{"formula": "epsilon-InSe", "sg": "P-6m2", "case": "sheet, 2 layers", "xc": "GLLB-SC", "harmonic average of the effective mass of holes over crystal directions [m_0]": 3.072}
{"formula": "Ag3AlSn4Sr2", "sg": "P-4m2", "case": "neutral Ag on the Sn site (Ag_Sn) (site 1 of 3), 30-atom supercell, elemental reference states", "xc": "DFT (PBEsol)", "remark": "doubtful", "E_f [eV]": 0.50}
{"formula": "MoSe8Ti2Zr", "sg": "C2/m", "case": "free-standing 2D crystal, 1 monolayer", "xc": "HSE06 hybrid DFT", "calculated band gap E_g [eV]": 0.00}
{"formula": "HfS4Sn", "sg": "Pmc2_1", "case": "free-standing 2D crystal, 3-layer stack", "xc": "DFT-LDA", "electron affinity χ [eV]": 6.48}